Simulation summary

originally adsorbate-free amorphous Al₂O₃ following an uptake of 2.7 HBr per nm², 1.11 nm^2 surface supercell by HSE06//r²SCAN+rVV10 (remark: a rebuilt layer, which a real surface needn't reach; one patch of a glass that a learned potential made) -> vacuum level shift relative to the unmodified surface, referenced to the electrostatic potential deep in the slab 0.04 eV